DFT results

- monoclinic Pt10NiPd intermetallic (space group Cm, monoclinic): DFT-PBEsol unit cell dimension a 5.429 Å, length of lattice vector b 9.243 Å, lattice parameter c 7.190 Å, density 19.84 g/cm3, mean NN distance 2.686 Å
- rhombohedral Pd4Ag intermetallic (space group R-3m, rhombohedral), -2% uniaxial strain along [11-20]: EAM (force field) strain energy Es 2.821 meV atom⁻¹, uniaxial tensile stress (negative in compression) -3.144 GPa